First-principles data

Pd4Au3, thin film exposing the (001) face, t_film ≈ 10 Å, surface ∥ parent {110}_cubic, outermost Pd → Ni by r²SCAN → density of states within about 0.2 eV of the Fermi energy 0.611 states/eV per atom, DOS spin polarization near E_F -53.48 %, largest local spin magnetic moment μ_spin 1.059 μ_B
TaSi2 (tantalum disilicide) (P3212), neutral Si-site vacancy (V_{Si}), supercell of 27 atoms by r²SCAN → density of states within about 0.4 eV of the Fermi energy 0.278 states/eV per atom
MgGdAg (P-62m), (10-10) surface, 6.6 Å film by PBEsol (remark: not the ground state; doubtful: the result may have an error that comes from the set-up or the analysis) → largest local spin magnetic moment μ_spin 7.148 μ_B
TiNbCo4 (C2/m), neutral N interstitial (N_{i}), 36-atom supercell, elemental reference states by PBEsol → ΔE_f -0.57 eV
EuH2 (Pnma) by PBEsol+U+SOC → magnetization M 2.32 μB/atom
GdPt2Ge2 (P4/nmm), neutral Pt vacancy (4-fold site), 30-atom cell by PBEsol → average outward movement of the atoms coordinating the defect site -0.215 Å, maximum host-atom displacement Δr_max 0.218 Å
Cd7HgS7Se (Cm), Ga substituting for Cd (site 4 of 5), 1 in 14 by r²SCAN → length of lattice vector a 13.60 Å, b lattice parameter 8.354 Å, lattice parameter c 9.947 Å, mean distance between the dopant and its 4 nearest neighbours 2.349 Å, ΔV/V (per-atom volumes) -0.384 %
Cs3As (P63cm), neutral Cs vacancy (next to 3 As and 9 Cs), 24-atom cell, Cs-rich by vdW-DF (remark: doubtful: it includes the strain energy of another functional's geometry) → ΔE_f 0.82 eV